{"compound": "Rh5Zn4Si", "space_group": "P4/mmm", "system": "(110) facet, 6.2 Å film", "method": "rev-vdW-DF2", "work function φ [eV]": 5.08}
{"compound": "ordered PtSe1.2Te0.8", "space_group": "P-1", "system": "Pt_{Te} (q = 0) defect (site 1 of 2), 30-atom cell", "method": "rVV10", "D(E) averaged from about 0.4 eV below to about 0.4 eV above EF [states/eV per atom]": 0.317}
{"compound": "Pd2AuCu3", "space_group": "P4/mmm", "method": "EAM (force field)", "remark": "without LO-TO splitting", "highest phonon wavenumber at q = 0 (without LO–TO splitting) [cm-1]": 208}
{"compound": "VMo2CrO6", "space_group": "R3", "system": "Nb substituting for Cr, 1 in 4", "method": "GGA-PBEsol", "computed highest occupied to lowest unoccupied eigenvalue gap [eV]": 0.000}
{"compound": "Pt5Zn2Al", "space_group": "Pbam", "system": "Pd_{Pt} defect (next to 1 Al, 7 Pt and 4 Zn), 1 in 20", "method": "r²SCAN", "lattice parameter along the a axis [Å]": 5.412, "unit-cell edge length b [Å]": 10.63, "unit cell dimension c [Å]": 4.029, "average bond length at the dopant site (12 nearest neighbors) [Å]": 2.757, "ΔV_atom/V_atom [%]": -0.117}
{"compound": "Co", "space_group": "Fm-3m", "system": "(111) facet, 10.0 Å film", "method": "TM", "magnetic moment [μ_B/atom]": 1.73}
{"compound": "half-Heusler ZrPdGe", "space_group": "F-43m", "system": "(110) facet, 6.5 Å film", "method": "HSE", "computed bandgap [eV]": 0.00}
{"compound": "Ga2S3", "space_group": "Cmc21", "measured": "Ga2S3 (Cc): formation enthalpy -516.3 kJ/mol, or -1.07 eV/atom (298 K)", "method": "rVV10", "ΔEf [eV atom⁻¹]": -0.71}
{"compound": "K2NaRhF6", "space_group": "Fm-3m", "method": "RS-DDH", "computed widest gap in the density of states around EF [eV]": 7.489, "computed highest occupied to lowest unoccupied eigenvalue gap [eV]": 7.489}
{"compound": "Ba3Al2Ge4", "space_group": "C2/m", "method": "TASK", "computed bandgap [eV]": 0.00}
{"compound": "α-cristobalite AlPO4", "measured": "AlPO4 (phase not stated): optical gap 8.1 eV", "method": "HSE06@PBE", "computed widest gap in the density of states around EF [eV]": 7.495, "computed highest occupied to lowest unoccupied eigenvalue gap [eV]": 7.495}
{"compound": "AgInZrTe3", "space_group": "P21/m", "system": "(010) facet, 6.1 Å film", "method": "GGA-PBEsol", "surface energy σ [J m⁻²]": 0.49}
{"compound": "FeCo20Pd9", "space_group": "P31m", "method": "GGA-PBEsol", "D(E) averaged from about 0.4 eV below to about 0.4 eV above EF [states/eV per atom]": 1.003, "DOS spin polarization near EF [%]": -61.06, "maximum site-projected spin moment [Bohr magnetons]": 2.927}
{"compound": "Fe5Co", "space_group": "P-3m1", "system": "(11-20) facet, 4.0 Å film", "method": "HSE", "D(E) averaged from about 0.2 eV below to about 0.2 eV above EF [states/eV per atom]": 0.452, "DOS spin polarization near EF [%]": -56.44, "maximum site-projected spin moment [Bohr magnetons]": 3.131}
{"compound": "Ta4Cr", "space_group": "I4/m", "system": "(100) facet, 3.6 Å film", "method": "r²SCAN", "work function φ [eV]": 4.00}
{"compound": "Nb5SnGe2", "space_group": "Fmmm", "method": "optB88-vdW", "D(E) averaged from about 0.4 eV below to about 0.4 eV above EF [states/eV per atom]": 0.473}
{"compound": "TaWS3Se", "space_group": "Pm", "system": "two-dimensional structure, 3 layers", "method": "rev-vdW-DF2", "D(E) averaged from about 0.2 eV below to about 0.2 eV above EF [states/eV per atom]": 0.388}
{"compound": "ordered Sn0.125Ge0.8125Si0.0625", "space_group": "P3m1", "system": "Si_{Ge} (q = 0) defect (site 12 of 13), 48-atom cell, from the pure elements", "method": "SCAN+rVV10", "remark": "doubtful: it includes the strain energy of another functional's geometry", "E_f [eV]": 0.12}
{"compound": "LaYMo2N6", "space_group": "Pm", "method": "TM", "remark": "doubtful", "directionally averaged hole effective mass (harmonic mean) [mₑ]": 0.989}
{"compound": "Cd2Sn3ZnO6", "space_group": "Cm", "system": "Cd_{Sn} (q = 0) defect (site 3 of 3), 24-atom cell, from the pure elements", "method": "HSE06+D3(BJ)", "remark": "doubtful: it includes the strain energy of another functional's geometry", "E_f [eV]": 2.27}
{"compound": "CoI3", "space_group": "C2/m", "system": "Br_{I} defect (site 1 of 2), 1 in 24", "method": "HSE", "computed widest gap in the density of states around EF [eV]": 1.610, "computed highest occupied to lowest unoccupied eigenvalue gap [eV]": 1.610}
{"compound": "Pd8Te7Cl", "space_group": "Pmm2", "system": "middle pair", "method": "r²SCAN", "shortest Cl···Cl pair distance d_min [Å]": 4.110}
{"compound": "BiNbO4", "space_group": "Cmc21", "system": "(110) facet, 3.8 Å film", "method": "HSE", "E_vac − E_VBM [eV]": 7.88}
{"compound": "CuCo2Sn2", "space_group": "Pmma", "method": "GGA-PBEsol", "D(E) averaged from about 0.4 eV below to about 0.4 eV above EF [states/eV per atom]": 0.701, "DOS spin polarization near EF [%]": -11.74, "Hill shear modulus [GPa]": 61.91, "polycrystalline Young's modulus (Hill) [GPa]": 163.5, "maximum site-projected spin moment [Bohr magnetons]": 0.384, "νH": 0.321}
{"compound": "Y2Ni4ZnAs3", "space_group": "P-4m2", "system": "neutral Ni interstitial, 30-atom cell, from the pure elements", "method": "r²SCAN+rVV10", "E_f [eV]": 2.09}
{"compound": "Ga5AlSb6", "space_group": "Pm", "system": "Al_{i} (q = 0) defect, 24-atom cell", "method": "GGA-PBEsol", "computed widest gap in the density of states around EF [eV]": 0.263, "computed highest occupied to lowest unoccupied eigenvalue gap [eV]": 0.000}
{"compound": "TaRuCoGa", "space_group": "F-43m", "method": "GGA-PBEsol", "K0 [GPa]": 239}
{"compound": "Ba3GeO", "space_group": "Pnma", "system": "(001) facet, 11.2 Å film", "method": "r²SCAN+D3(BJ)", "surface energy σ [J m⁻²]": 0.58}
{"compound": "Sc2IrCoGa4", "space_group": "Amm2", "system": "(010) facet, 6.1 Å film", "method": "r²SCAN", "D(E) averaged from about 0.2 eV below to about 0.2 eV above EF [states/eV per atom]": 0.750}
{"compound": "famatinite-type In0.25Ga0.75P", "system": "V_{In} (q = 0) defect, 32-atom cell", "method": "DD-RSH-CAM", "remark": "doubtful: the moment doesn't fit the electron count, so bands are partly filled on this k-mesh", "computed widest gap in the density of states around EF [eV]": 1.180, "computed highest occupied to lowest unoccupied eigenvalue gap [eV]": 0.000, "total spin magnetic moment of the cell [Bohr magnetons]": 0.750, "maximum site-projected spin moment [Bohr magnetons]": 0.089}
{"compound": "Y2Rh3PdIn2", "space_group": "P3m1", "system": "In_{Y} (q = 0) defect (next to 6 In, 3 Pd and 5 Rh), 32-atom cell, from the pure elements", "method": "GGA-PBEsol", "E_f [eV]": 1.38}
{"compound": "GdPtSi", "space_group": "I41md", "method": "r²SCAN", "D(E) averaged from about 0.2 eV below to about 0.2 eV above EF [states/eV per atom]": 0.546, "DOS spin polarization near EF [%]": 4.68, "maximum site-projected spin moment [Bohr magnetons]": 6.836}